First-principles data

When the gas-phase DEA reaction SiClBrI2 + e⁻ → SiClI2⁻ + Br is calculated with ωB97M-V//ωB97X-D3(BJ) (remark: not checked against measurements), the thermodynamic threshold (T = 0 K) is 0.40 eV.
We ran PBEsol ΔSCF on HSE06 geometries on a Si atom (bonded to 3 O at 1.58 to 1.74 Å and 1 N at 1.69 Å; 1.8 Å from the defect's centre; 1.6 Å into the amorphous Si4O5N2 from the interface) at an N vacancy (charge +1; 3.0 Å into the amorphous Si4O5N2 from the interface) in a stack of Si4O5N2 on Si(001) (remark: atoms' shifts narrowly missed their lab check; one small model of the interface; atoms move off their sites; the frozen core made Si's shifts 12% too large in test molecules) and found that its change in the same atom's Si 2p binding energy on introducing the defect is 1.41 eV, its initial-state contribution to the Si 2p core-level shift relative to the same atom without the defect is 1.39 eV and its final-state contribution to the Si 2p core-level shift relative to the same atom without the defect is 0.02 eV.
We ran PW6B95-D3(BJ)//ωB97X-D3(BJ) on the gas-phase reaction between SiBr4 and SiH3 yielding SiBr3 and SiH3Br by abstraction and found that its ΔH of reaction at 298 K is -24.2 kJ/mol.
When gaseous Te(SiMe3)Cl (name: chloro(trimethylsilyl)tellurium) is calculated with binary-encounter-Bethe (BEB) theory on Hartree-Fock orbitals with an ωB97M-V threshold (remark: not checked against measurements), the Maxwellian electron-impact ionization rate coefficient at T_e = 2 eV is 9.1e-16 m³/s, the Maxwellian electron-impact ionization rate coefficient at T_e = 3 eV is 5.9e-15 m³/s, the Maxwellian electron-impact ionization rate coefficient at T_e = 5 eV is 3.3e-14 m³/s and the Maxwellian electron-impact ionization rate coefficient at T_e = 10 eV is 1.5e-13 m³/s.
When an O atom (bonded to 3 In and 1 Zn; 2.80 Å from the defect) at interstitial H (charge +1; as a hydroxyl; nearest metals Zn at 2.2 Å, In at 2.6 Å, In at 2.7 Å, In at 2.8 Å and In at 2.9 Å) in amorphous multicomponent oxide with In, Ga and Zn cations in a mole ratio of 10:1:1 is calculated with HSE06 on r²SCAN geometries (remark: such values missed their lab check; a learned potential made the glass), the ¹⁷O quadrupolar coupling constant C_Q is -2.38 MHz.
When the precursor complex in the gas-phase ligand metathesis of MoCl4 with Zn(C2H5)2 giving Mo(C2H5)Cl3 and Zn(C2H5)Cl (triplet spin state) is calculated with ωB97X-D3(BJ), the separation of the zinc and chlorine atoms between which the reaction forms a bond is 2.69 Å and the Zn-Cl MBO (bond formed on reaction) is 0.15.
When the gas-phase dissociative electron attachment e⁻ + Ir(hfac)(C2H4) → Ir(C2H4)⁻ + hfac (hfac: hexafluoroacetylacetonato) is calculated with r²SCAN-D4//ωB97X-D3(BJ) (remark: not checked against measurements; a ground state's spin is unsure), the thermodynamic threshold (T = 0 K) is 3.36 eV.
When an O atom (bonded to 3 Ga; to 2 Ga without the defect; 3.43 Å from the defect) at an O vacancy (charge 0; the missing O was bonded to 3 Ga; nearest metals Ga at 1.3 Å, Ga at 1.7 Å, Ga at 2.4 Å, Ga at 3.3 Å and Ga at 3.7 Å) in am-Ga2O3 is calculated with LAK on r²SCAN geometries (remark: such values missed their lab check; a learned potential made the glass), the ¹⁷O quadrupolar coupling constant C_Q is 4.57 MHz.
When the reaction SiFI* → SiI* + F* on Si-terminated ZrSi2(021) (axes c < a < b) is calculated with rev-vdW-DF2, the F-Si bond length in the transition state (breaking bond) is 2.18 Å, the ν_imag of the transition state (magnitude, slab frozen) is 143 1/cm, the net Bader charge of the adsorbate at the transition state is -0.69 e and the ZPE difference between transition state and initial state is -0.03 eV.
When an O atom (bonded to 1 In, 1 Ga and 2 Zn; 3.56 Å from the defect) at an O vacancy holding two H (charge +2; as one H on metal and a hydroxyl; the missing O was bonded to 2 In and 2 Zn; nearest metals In at 2.0 Å, Zn at 2.5 Å, In at 2.8 Å, Zn at 3.1 Å and Zn at 3.5 Å) in amorphous multicomponent oxide with In, Ga and Zn cations in a mole ratio of 1:1:2 is calculated with r²SCAN (remark: not checked against measurements; a learned potential made the glass; without the cell's charged background, about 0.2 eV higher per unit of positive charge; with the core hole its sign may differ), the initial-state ΔBE(O 1s) vs. the O mean in the defect-free film is 0.81 eV and the O 1s binding energy shift in the initial-state approximation, relative to the same atom without the defect is 0.13 eV.
We ran PBEsol on tetragonal (P42/nmc) HfO2 with La on 12.5% of the cation sites and compensating vacancies on 3.12% of the O sites, with the dopants clustered on neighbouring sites (stress-free, Hf28La4O62 cell) (remark: not checked against measurements; the tetragonal cell is distorted, and is tetragonal only on average) and found that its shortest pseudocubic lattice parameter is 5.128 Å, its intermediate pseudocubic lattice parameter is 5.149 Å and its pseudocubic long-axis length is 5.206 Å.
When the reaction O-AlMe(OiPr)* + H → O-Al(OiPr)* + CH4 (ligand's removal by a hydrogen atom; following O-H* + AlMe2(OiPr) → O-AlMe(OiPr)* + CH4; the grafted Al is bonded to one O and one OH of the surface) on α-cristobalite SiO2(101) with 4.9 single silanols per nm² (1.63 nm² cell) is calculated with r²SCAN+rVV10, the d(H–C) at the TS (bond formed) is 1.49 Å, the transition-state interatomic distance of the Al–C bond broken in the reaction is 2.20 Å and the lower bound on the imaginary frequency of the transition state is 1031 1/cm.